We ran PET-OMat-S (machine-learned potential) on cubic Ba2O6PbZr [No. 225] (biaxially strained by +1.5% in the (111) plane) and found that its E(ε) − E(0) is 5.047 meV/atom and its average in-plane stress (σxx + σyy)/2 (tensile > 0) is 3.385 GPa. When trigonal SeTe2Zn3 [No. 156] (biaxially strained by -2% in the (0001) plane) is calculated with Stillinger-Weber (force field), the E(ε) − E(0) is 9.894 meV/atom and the average in-plane stress (σxx + σyy)/2 (tensile > 0) is -3.251 GPa. We ran PBE on Y2HfGeO7 [Cm] (+0.8% uniaxial strain along [010]) and found that its E(ε) − E(0) is 0.189 meV/atom and its axial stress under uniaxial loading (tensile positive) is 0.507 GPa. We ran PET-OMat-S (machine-learned potential) on rhombohedral IGZO [No. 160] (-0.75% strain applied along the [1-100] axis) and found that its E(ε) − E(0) is 0.333 meV/atom and its axial stress under uniaxial loading (tensile positive) is -1.144 GPa. When monoclinic Ni3Pt [No. 12] (+2% strain along [010], no Poisson relaxation) is calculated with SevenNet-0 (machine-learned potential), the E(ε) − E(0) is 5.779 meV/atom and the axial stress under uniaxial loading (tensile positive) is 7.349 GPa. When orthorhombic Ga4Ta3Zr3 [No. 38] (biaxially strained by -0.8% in the (001) plane) is calculated with PET-OMat-S (machine-learned potential), the E(ε) − E(0) is 2.042 meV/atom and the average in-plane stress (σxx + σyy)/2 (tensile > 0) is -2.268 GPa. We ran Tersoff (force field) on tetragonal ordered Si0.25Ge0.75 [No. 115] (biaxially strained by +3.6% in the (001) plane) and found that its E(ε) − E(0) is 25.45 meV/atom and its average in-plane stress (σxx + σyy)/2 (tensile > 0) is 4.915 GPa. When orthorhombic Ba2InSbSe5 [No. 36] (+2.25% strain along [001], no Poisson relaxation) is calculated with SevenNet-0+D3(BJ) (machine-learned potential), the E(ε) − E(0) is 2.077 meV/atom and the axial stress under uniaxial loading (tensile positive) is 0.948 GPa. When rhombohedral ordered PbS0.75Se0.125Te0.125 [No. 166] (-1.5% strain along [0001], no Poisson relaxation) is calculated with WC, the E(ε) − E(0) is 1.578 meV/atom and the axial stress under uniaxial loading (tensile positive) is -1.245 GPa. When monoclinic Cl2InN2V [No. 8] (biaxially strained by -1% in the (100) plane) is calculated with LDA, the E(ε) − E(0) is 1.403 meV/atom and the average in-plane stress (σxx + σyy)/2 (tensile > 0) is -1.322 GPa. We ran rev-vdW-DF2 on SrZrO3 [Pnma] (+0.75% uniaxial strain along [010]) and found that its E(ε) − E(0) is 0.555 meV/atom and its axial stress under uniaxial loading (tensile positive) is 1.781 GPa. When indium phosphide ((001) in-plane biaxial strain of +2%, no out-of-plane cell relaxation) is calculated with PBE, the E(ε) − E(0) is 8.286 meV/atom and the average in-plane stress (σxx + σyy)/2 (tensile > 0) is 2.419 GPa. We ran SevenNet-0 (machine-learned potential) on rhombohedral ordered Ge0.2Si0.8 [No. 160] (+3% strain applied along the [0001] axis) and found that its E(ε) − E(0) is 6.655 meV/atom and its axial stress under uniaxial loading (tensile positive) is 3.321 GPa. When monoclinic ordered GaP0.25As0.25Sb0.5 [No. 6] (-1.2% strain applied along the [100] axis) is calculated with SevenNet-l3i5 (machine-learned potential), the E(ε) − E(0) is 0.591 meV/atom and the axial stress under uniaxial loading (tensile positive) is -0.610 GPa. When rhombohedral ordered In0.5Ga0.5Se [No. 160] (biaxially strained by +1% in the (0001) plane) is calculated with LDA, the E(ε) − E(0) is 1.541 meV/atom and the average in-plane stress (σxx + σyy)/2 (tensile > 0) is 0.939 GPa. When trigonal ordered Mg0.5Zn0.5S0.5Se0.5 [No. 156] ((0001) in-plane biaxial strain of +3%, no out-of-plane cell relaxation) is calculated with PBE, the E(ε) − E(0) is 14.60 meV/atom and the average in-plane stress (σxx + σyy)/2 (tensile > 0) is 3.238 GPa.